Calculated properties

Ta₂VFe₃ [P6₃/mmc, hexagonal] by vdW-DF2 → density of states N(E) averaged over approximately EF ± 0.4 eV 1.381 states/eV per atom, electron spin polarization in an energy window around EF -12.13 %, maximum atom-resolved spin moment 1.066 μ_B
Mg₂Pt₅Au [Pbam, orthorhombic], Au_Pt⁰ (site 2 of 3), 32-atom cell by r2SCAN-L → density of states N(E) averaged over approximately EF ± 0.4 eV 0.714 states/eV per atom
α′-Ag₃In, Hg_In, 1 in 8 by LDA (remark: doubtful) → density of states N(E) averaged over approximately EF ± 0.4 eV 0.319 states/eV per atom
HfZrPtTe₆ [P3m1, trigonal], V_Te⁰ (site 4 of 6), 36-atom cell by rVV10 → density of states N(E) averaged over approximately EF ± 0.4 eV 0.368 states/eV per atom
WC-type ZrSe, Se_Zr⁰, 54-atom cell by r2SCAN+rVV10 → density of states N(E) averaged over approximately EF ± 0.4 eV 0.247 states/eV per atom
CaPdNi3B [P6/mmm], neutral Pd vacancy, 36-atom cell by HSE06 → density of states N(E) averaged over approximately EF ± 0.4 eV 0.294 states/eV per atom
Ta₂FeIr₂NiZn₂ [P-4m2, tetragonal], Zn_Ta⁰, 32-atom cell by BEEF-vdW → density of states N(E) averaged over approximately EF ± 0.4 eV 0.496 states/eV per atom, electron spin polarization in an energy window around EF -18.18 %, total spin moment ms of the cell 3.161 μ_B, maximum atom-resolved spin moment 1.364 μ_B
Hf₂TaAu [P4/mmm, tetragonal] by mTASK → density of states N(E) averaged over approximately EF ± 0.4 eV 0.792 states/eV per atom
La₃Pt₂ [R-3, rhombohedral], Sr_La (10-fold site), 1 in 18 by r²SCAN → density of states N(E) averaged over approximately EF ± 0.4 eV 0.885 states/eV per atom
Zr₅P₂Se₄ [C2/m, monoclinic], P_Se⁰ (6-fold site), 33-atom cell by HSE06+D3(BJ) → density of states N(E) averaged over approximately EF ± 0.4 eV 0.285 states/eV per atom
InGa₅N₅As [Cm, monoclinic], V_N⁰ (site 1 of 5), 36-atom cell by HSE06 → density of states N(E) averaged over approximately EF ± 0.4 eV 0.086 states/eV per atom
Mg₂AuAg [Fm-3m, cubic] by MS0 → density of states N(E) averaged over approximately EF ± 0.4 eV 0.267 states/eV per atom
Ba₂Zn₃In₂ [C2/m, monoclinic] by LDA → density of states N(E) averaged over approximately EF ± 0.4 eV 0.677 states/eV per atom
6H-BaFeO3 [P63/mmc], Pb substituting for Fe (site 2 of 2), 1 in 6 by WC → density of states N(E) averaged over approximately EF ± 0.4 eV 0.206 states/eV per atom, electron spin polarization in an energy window around EF -57.56 %, total spin moment ms of the cell 17.97 μ_B, maximum atom-resolved spin moment 3.652 μ_B
TiTaN [P3m1, trigonal], P_N, 1 in 9 by r²SCAN → density of states N(E) averaged over approximately EF ± 0.4 eV 0.323 states/eV per atom
WMoC₂ [Imm2, orthorhombic], Se_C (next to 4 Mo and 2 W), 1 in 16 by HSE03 → density of states N(E) averaged over approximately EF ± 0.4 eV 0.134 states/eV per atom
Hf₂Ti₃Nb₃C₄ [P3m1, trigonal], N_C (site 3 of 4), 1 in 16 by r²SCAN → density of states N(E) averaged over approximately EF ± 0.4 eV 0.637 states/eV per atom
A15 Ti₃Au by MS2 → density of states N(E) averaged over approximately EF ± 0.4 eV 1.025 states/eV per atom
Ca₂Ir₃PtSi₄ [C222, orthorhombic] by HSE12s → density of states N(E) averaged over approximately EF ± 0.4 eV 0.366 states/eV per atom
PdAl [P2₁3, cubic], Mg_Pd, 12.5% Mg by HSE06 → density of states N(E) averaged over approximately EF ± 0.4 eV 0.172 states/eV per atom
CeNiAs [P-6m2, hexagonal], Si_As, 1 in 8 by r²SCAN (remark: doubtful: the cells may be in different spin or electronic states, so their differences needn't come from the stated change) → density of states N(E) averaged over approximately EF ± 0.4 eV 1.146 states/eV per atom, electron spin polarization in an energy window around EF 68.11 %, total spin moment ms of the cell 7.042 μ_B, maximum atom-resolved spin moment 0.793 μ_B
Ba₃Ag₈Ga₃ [P-1, triclinic] by PBEsol → density of states N(E) averaged over approximately EF ± 0.4 eV 0.489 states/eV per atom
Mo₁₂IrNiAl₂ [Pmm2, orthorhombic], Nᵢ⁰, 32-atom cell by r2SCAN+SOC → density of states N(E) averaged over approximately EF ± 0.4 eV 0.692 states/eV per atom
ZrPt6Ag [P4/mmm], Zn substituting for Pt (next to 4 Ag and 8 Pt), 8.33% Zn by HISS → density of states N(E) averaged over approximately EF ± 0.4 eV 0.459 states/eV per atom